According to r2SCAN shifted to the HSE06 gap, Rb2KVH6 (Fm-3m) has a long-wavelength refractive index of 1.65, a clamped-ion dielectric permittivity ε(∞) of 2.71, an index of refraction n for 589 nm light of 1.67, an Abbe number of 30, an absorption threshold for vertical transitions at α = 1 μm⁻¹ of 3.18 eV and a calculated excess of the optical onset over the energy gap of 0.02 eV.